| formula | symmetry | case | method | result |
|---|---|---|---|---|
| Rb2MgTe2 | Ibam | - | r2SCAN+rVV10 | Rb-projected mean phonon frequency 66 cm-1; Mg-projected mean phonon frequency 231 cm-1; Te-projected mean phonon frequency 80 cm-1 |
| Bi4MgTe7 | P-3m1 | - | r2SCAN+rVV10 | 298 K rms displacement ⟨u_c²⟩^(1/2) of bismuth atoms 0.131 angstrom; rms thermal displacement of Bi atoms normal to the c axis at 298 K 0.111 angstrom; 298 K rms displacement ⟨u_c²⟩^(1/2) of magnesium atoms 0.134 angstrom; rms thermal displacement of Mg atoms normal to the c axis at 298 K 0.122 angstrom; 298 K rms displacement ⟨u_c²⟩^(1/2) of tellurium atoms 0.116 angstrom; rms thermal displacement of Te atoms normal to the c axis at 298 K 0.104 angstrom |
| Y5ScN6 | C2/m | holes | HSE06+SOC | maximum PF/τ at 300 K 11 ×10¹⁰ W/(m K² s); maximum PF/τ at 600 K 34 ×10¹⁰ W/(m K² s); maximum PF/τ at 900 K 73 ×10¹⁰ W/(m K² s) |
| La2OS2 | P21/c | - | r2SCAN | rms vibrational amplitude of S in the a direction at 298 K 0.094 angstrom; rms vibrational amplitude of S in the b direction at 298 K 0.095 angstrom; 298 K rms displacement ⟨u_c²⟩^(1/2) of sulfur atoms 0.092 angstrom |